Calculated properties

According to r²SCAN, AlB3N4 in P-43m (ε_[111] = -1.5%, uniaxial) has a softest optical mode frequency at q = 0 (negative if unstable) of 471.4 cm⁻¹, a κl,avg (300 K) of 142.5 W/m-K, a κ_lat ⊥ c at room temperature of 137.1 W/m-K, a κL,c(300 K) of 153.3 W/m-K and a mean phonon thermal conductivity κph at room temperature, excluding phonon-isotope scattering of 150.9 W/m-K.
According to HSEsol, NbVW2 in F-43m has a softest optical mode frequency at q = 0 (negative if unstable) of 186.8 cm⁻¹.
According to PET-OMAD-S (machine-learned potential), Nb5VIn2 in I4/mmm has a softest optical mode frequency at q = 0 (negative if unstable) of 70.88 cm⁻¹.
At the vdW-DF2 level, Ge3S2Se4 in P-3m1 shows a softest optical mode frequency at q = 0 (negative if unstable) of 25.60 cm⁻¹.
At the PET-OMAD-S (machine-learned potential) level, CuAlBi in P6_3mc shows a softest optical mode frequency at q = 0 (negative if unstable) of 23.83 cm⁻¹.
At the r²SCAN level, Ag3Hg2In3Te8 in P-4 shows a softest optical mode frequency at q = 0 (negative if unstable) of 17.93 cm⁻¹.
At the PET-OMAD-S (machine-learned potential) level, NbTiMo2 in Imm2 shows a softest optical mode frequency at q = 0 (negative if unstable) of 172.0 cm⁻¹.
At the PET-OMat-S (machine-learned potential) level, Ga2NSb in Pmc2_1 (ε_[100] = +1.2%, uniaxial) shows a softest optical mode frequency at q = 0 (negative if unstable) of 52.06 cm⁻¹.
At the r²SCAN level, VMnSi2 in F-43m (remark: doubtful) shows a softest optical mode frequency at q = 0 (negative if unstable) of 95.01 cm⁻¹.
At the PET-OMat-S (machine-learned potential) level, Mo2AlC MAX phase shows a softest optical mode frequency at q = 0 (negative if unstable) of 70.82 cm⁻¹.
At the r²SCAN level, Mn2Fe2HfZrSi4 in C222 shows a softest optical mode frequency at q = 0 (negative if unstable) of 110.9 cm⁻¹.
According to PET-OMat-S (machine-learned potential), Mg2NiAu3 in R-3m has a softest optical mode frequency at q = 0 (negative if unstable) of -31.60 cm⁻¹.
According to r²SCAN, In3Al2P3Sb2 in R3m has a softest optical mode frequency at q = 0 (negative if unstable) of 30.77 cm⁻¹.
At the PBEsol level, InZn2 in I4/mmm shows a softest optical mode frequency at q = 0 (negative if unstable) of 34.74 cm⁻¹.
According to PBEsol, Ca3Ga2O6 in I4/mmm (at 9 gigapascals) has a softest optical mode frequency at q = 0 (negative if unstable) of 95.37 cm⁻¹, a mean clamped-ion dielectric constant of 4.059 and an orientationally averaged refractive index in the long-wavelength limit of 2.015.
According to r²SCAN, hexagonal perovskite barium nickelate (-3% uniaxial deformation along [0001], cell otherwise fixed) has a softest optical mode frequency at q = 0 (negative if unstable) of 64.02 cm⁻¹.
According to MACE-MPA-0 (machine-learned potential), TiCu2Ag in P4mm has a softest optical mode frequency at q = 0 (negative if unstable) of 91.26 cm⁻¹.
According to r²SCAN, Be2CdZn2S5 in R3m (at 12 gigapascals) has a softest optical mode frequency at q = 0 (negative if unstable) of 31.09 cm⁻¹, a mean clamped-ion dielectric constant of 5.483, an orientationally averaged refractive index in the long-wavelength limit of 2.342 and a birefringence (ne − no) of 0.098.
At the PET-OMAD-S (machine-learned potential) level, Sn2S in P6_3/mmc shows a softest optical mode frequency at q = 0 (negative if unstable) of -79.81 cm⁻¹.
At the r²SCAN level, GaAl2PAs2 in P3m1 (at 4 GPa) shows a softest optical mode frequency at q = 0 (negative if unstable) of 64.33 cm⁻¹, a κl,avg (300 K) of 40.47 W/m-K, a κ_lat ⊥ c at room temperature of 45.67 W/m-K, a κL,c(300 K) of 30.07 W/m-K and a mean phonon thermal conductivity κph at room temperature, excluding phonon-isotope scattering of 40.97 W/m-K.
At the r²SCAN level, Nb3Co4Cu in I4/mmm shows a softest optical mode frequency at q = 0 (negative if unstable) of 113.7 cm⁻¹.
At the SOGGA level, BaAu2Zn2 in I4/mmm shows a softest optical mode frequency at q = 0 (negative if unstable) of 51.79 cm⁻¹.
According to r²SCAN, SrSnS3 in C2/m has a softest optical mode frequency at q = 0 (negative if unstable) of -51.45 cm⁻¹.
According to r²SCAN, In5Ga2P3As4 in R3m has a softest optical mode frequency at q = 0 (negative if unstable) of 28.64 cm⁻¹, a κl,avg (300 K) of 15.09 W/m-K, a κ_lat ⊥ c at room temperature of 16.18 W/m-K, a κL,c(300 K) of 12.90 W/m-K and a mean phonon thermal conductivity κph at room temperature, excluding phonon-isotope scattering of 15.15 W/m-K.